Calculated properties

r2SCAN+U+rVV10 predicts that orthorhombic Co₂IBr₂Cl (P222₁) has a largest altermagnetic band splitting of 0.24 eV, an average altermagnetic (AM) splitting of opposite-spin bands of 0.044 eV and a stabilization energy of the best altermagnetic state over the best non-altermagnetic state of 5.5 meV per magnetic atom.